{"compound": "a-SiO₂ surface at a coverage of 4.1 OH/nm²", "system": "band of the antisymmetric C-H stretch of CH3 bonded to Si (4 modes per cell) at the reacting site after the step O-H* + SiMe3Cl → O-SiMe2Cl* + CH4, supercell cross-section 1.5 nm²", "method": "rev-vdW-DF2", "remark": "such values missed their lab check in r2SCAN+rVV10; one small patch, and a learned potential made the glass; the product may have lower forms", "harmonic freq. (intensity-weighted avg.) [1/cm]": 3027}
{"compound": "a-InGaZnO₄", "system": "O atom (of a hydroxyl; neighbours Ga at 1.89 Å (which has 4 O), Ga at 1.89 Å (4 O); H at 1.005 Å; 1.0 Å from the defect) at interstitial H (charge +1; as a hydroxyl; nearest metals Ga at 2.4 Å, Zn at 2.6 Å, Ga at 2.6 Å, Ga at 3.1 Å and Zn at 3.1 Å), broadening of 1 eV, energy axis shifted so the ZnO peak matches experiment", "method": "LAK with a full core hole on r2SCAN geometries", "remark": "not checked against measurements; a learned potential made the glass", "O K-edge XAS peak cross-section (1st of 3 peaks) [Mb]": 1.26, "oxygen K-edge photoabsorption cross section at peak 2 of 3 [Mb]": 1.42, "σ_peak (O K-edge XAS, peak 3 of 3) [Mb]": 0.37}
{"compound": "gaseous BCl(OiPr)", "system": "name: chloro(isopropoxo)boron", "method": "CCSD(T)//ωB97X-D3(BJ)", "remark": "not checked against measurements", "VIE [eV]": 8.09, "adiabatic ionisation energy [eV]": 6.29, "EA_v [eV]": 0.46, "adiabatic electron affinity (anion is a weakly bound complex of fragments) [eV]": 1.25, "vertical detachment energy of the anion (weakly bound fragments) [eV]": 4.34}
{"compound": "the gas-phase ion-pair formation e⁻ + LaS → La⁺ + S⁻ + e⁻", "method": "CCSD(T)//ωB97X-D3(BJ)", "remark": "not checked against measurements; an atom's spin-orbit lowering may be too small", "0 K thermochemical threshold energy [eV]": 9.35}
{"compound": "the reaction Mo(NH)Br3* → Mo(NH)Br2* + Br* on Mo/N-terminated β-Mo2N(001)", "method": "r2SCAN+rVV10//rev-vdW-DF2", "remark": "the same calculation in rev-vdW-DF2 missed its lab check; the program warned about an electronic state", "E_a from the adsorbed reactant [eV]": 0.24}
{"compound": "molybdenum", "space_group": "Im3̄m", "system": "solute Mn on the (110) surface, unreconstructed vicinal (5 4 1̄) surface, steps along [11̄1], terrace width 11.5 Å, one Mn per 8.1 Å of step length, Mn substituting for a surface-layer Mo atom at the foot of the step", "method": "r2SCAN+rVV10 on rescaled PBEsol geometries", "remark": "relaxed with another moment than this method's", "atomic magnetic moment of manganese [μB]": 3.3}
{"compound": "PH₃ on β-Si₃N₄(0001) with surface coverages of 6.0 NH₂/nm² and 6.0 NH/nm²", "system": "not dissociated, surface concentration 0.67E14 cm-2", "method": "CCSD(T)-corrected RPA+rSE//r2SCAN+rVV10", "remark": "not checked against measurements", "energy of adsorption, negative when adsorption is favorable [eV]": -0.21}
{"compound": "tetragonal (P42/nmc) Hf0.5Zr0.5O2 with Sn on 6.25% of the cation sites", "system": "clamped to the polar phase's (111) plane at 0% biaxial strain, in its own lowest orientation, one quasi-random Hf15Zr15Sn2O64 cell", "method": "r2SCAN", "remark": "not checked against measurements", "computed VBM–CBM gap (counting any defect levels) [eV]": 4.65}
{"compound": "surface-hydroxylated (0001) α-Al₂O₃ (areal density of bridging OH = 15.3 nm⁻²)", "system": "surface O atom (bonded to 2 Al, and to Al of the adsorbate; accepting an H bond from O; level with the adsorbate-free surface's top heavy atom; one of 2 alike) beside the adsorbed product of the step (O)2AlMe* + H2O → (O)2Al(OH)* + CH4 (earlier: AlMe3 monomer binds at O-H and loses Me as CH4, then the grafted group loses Me as CH4 to another O-H), adsorbed at a surface density of 0.73 × 10¹⁴ per cm²", "method": "HSE06 ΔSCF on r2SCAN+rVV10 geometries", "remark": "its lab check passed, but had no case like this; the product may have lower forms", "O 1s core-electron binding energy (CEBE) from the adsorbate-free substrate's vacuum level on a scale anchored to one measured line [eV]": 533.94, "XPS chemical shift of O 1s from the substrate component [eV]": -0.21}
{"compound": "cadmium–antimony neutral-atom pair in isolation", "system": "positive sign corresponds to δ+ on Sb, lowest electronic state obtained", "method": "scalar-relativistic r2SCAN", "dipole moment at a separation of 0.8 Å [D]": 0.66, "dipole moment at a separation of 0.9 Å [D]": -6.15, "dipole moment at a separation of 1 Å [D]": 0.71, "dipole moment at a separation of 1.1 Å [D]": 0.13, "dipole moment at a separation of 1.2 Å [D]": -0.29, "dipole moment at a separation of 1.3 Å [D]": -0.10}
{"compound": "α-AlF3(01-12) at its sixfold site", "system": "ligand transfer F* + BCl3 → Cl* + BFCl2, which hands Cl to a top Al atom (originally bonded to 6 F), 1.92 nm² cell", "method": "transition-state theory on ωB97M-V//r2SCAN+rVV10", "remark": "r2SCAN+rVV10 missed its lab check on barriers; a lower path may exist; a more strongly bound state lies off this path", "log10 of the rate constant (s⁻¹) from the adsorbed state at 150 °C": 2.9, "log10 of the rate constant (s⁻¹) from the adsorbed state at 250 °C": 4.7, "log10 of the rate constant (s⁻¹) from the adsorbed state at 350 °C": 6.0}
{"compound": "Ta(NMe2)5 adsorbed on bare Si(100), with buckled dimers (p(2×2))", "system": "not dissociated, surface concentration 0.85E14 cm-2", "method": "r2SCAN+rVV10", "remark": "partly dissociated, with a bond stretched by over 18%; at best metastable, as a reacted form is lower in r2SCAN+rVV10", "shortest adsorbate–surface N–Si distance [Å]": 1.90, "maximum adsorption-induced Ta–N bond length change [Å]": 0.442, "maximum adsorption-induced C–N bond length change [Å]": 0.042, "maximum adsorption-induced C–H bond length change [Å]": -0.013}
{"compound": "CoSi", "space_group": "P213", "system": "(110) surface, outer planes as cut: Si/CoSi/Co/Co at depths of 0.0/0.6/1.2/1.5 Å", "method": "optB88-vdW//rev-vdW-DF2", "remark": "not checked against measurements", "surface energy γ [J/m²]": 1.95}
{"compound": "TiO₂:Ga (rutile, 2 Ga_Ti + 1 V_O in 8 f.u.)", "system": "most stable configuration found, (110)-oriented film coherently strained on MoO₂, P1 symmetry, axes of the ideal rutile cell with a ≤ b, monodomain, 0 K, fixed strain", "method": "LDA", "remark": "the same calculation in r2SCAN+rVV10 missed its lab check; for one orientation of the dopants; the cell is polar, so this may be a frozen ferroelectric's response; r2SCAN+rVV10 missed a lab check of how strain shifts anatase's soft mode; undoped rutile TiO2 comes out much too soft", "induced out-of-plane polarisation at a field of 1 MV/cm, in the softer sense [μC/cm²]": 3.09, "stored energy density at an out-of-plane field of 1 MV/cm in the softer direction [J/cm³]": 1.55}
{"compound": "H₂O on the bare In₀.₅Ga₀.₅As(110) surface", "system": "not dissociated, surface concentration 0.69E14 cm-2", "method": "RPBE-D3//r2SCAN+rVV10", "remark": "the same calculation in r2SCAN+rVV10 missed its lab check; the alloy is an ordered stand-in", "energy of adsorption, negative when adsorption is favorable [eV]": -0.68}
{"compound": "reaction H2* → 2 H* on Al-terminated θ-CuAl2(001) precovered with 8.2 CH3 per nm²", "system": "cell cross-section 1.46 nm^2", "method": "RPBE//rev-vdW-DF2", "remark": "the surface itself rearranges", "E_a from the adsorbed reactant [eV]": 1.13, "reverse reaction barrier with respect to separately adsorbed products [eV]": 1.14, "saddle-point energy with respect to the gaseous reactant [eV]": 1.14, "transition-state energy relative to that on the clean surface, both referenced to the gas phase [eV]": 0.40}